Simulation summary

PBEsol predicts that AlHf3NbSi3 (Pm) has an atomic volume of 16.7 Å^3/atom. r2SCAN predicts that defect chalcopyrite Ga2HgSe4 has an atomic volume of 26.2 Å^3/atom. PBEsol gives Bi2Ga4PSb (I-42m) (+4.5% strain applied along the [001] axis) an a-axis length of 5.949 Å, a unit-cell parameter c of 12.66 Å, a volumetric mass density of 6.296 g/cm3, an average nearest-neighbor distance of 2.525 Å, a shortest bond length from P to its first coordination sphere of 2.412 Å and a largest P–ligand distance in the first coordination shell of 2.412 Å. PET-OMAD-S (machine-learned potential) predicts that ordered CdS0.75Se0.25 (Cm) (external pressure of 2 GPa) has an atomic volume of 24.8 Å^3/atom. PBE+D2 gives B7InN8 (Amm2) (external pressure of 4 GPa) a theoretical direct band gap of 1.008 eV. PBEsol gives CsCl-type CuY (at the lattice parameters of YRh) (remark: without LO-TO splitting) a highest-frequency Γ mode without LO–TO splitting of 158 cm^-1. PET-OMAD-S (machine-learned potential) predicts that AlGa5P6 (C222) has an atomic volume of 20.2 Å^3/atom. MACE-MPA-0 (machine-learned potential) gives ordered Cd0.5Zn0.5Te (R3m) (biaxial ε∥ = -0.75%, (0001) plane) a ΔE vs. the undeformed cell of 0.891 meV/atom and a mean in-plane normal stress in the tension-positive convention of -0.581 GPa. Stillinger-Weber (force field) gives Cd6S3SeTe2 (P3m1) (+2% biaxial strain in the (11-20) plane) an atomic volume of 28.8 Å^3/atom. HSE06@PBE predicts that HfSSe (P-3m1) (P-3m1 order with 38% unlike pairs) has a theoretical energy band gap of 1.12 eV. SevenNet-0 (machine-learned potential) predicts that Ga2N5Sc2Y (Immm) has a lowest optical-branch frequency at the BZ center (negative for an imaginary mode) of -201.3 cm^-1. BLYP gives O2Si (Fddd) (biaxial ε∥ = +0.5%, (001) plane) a theoretical energy band gap of 5.48 eV. In experiments on unstrained O2Si (quartz, P3121), the band gap is 9.0 eV (approximate).